## copper chromium zirconium selenide (CuCrZrSe4) (space group Imma)
r2SCAN+rVV10 results
energy of formation: -1.01 eV/atom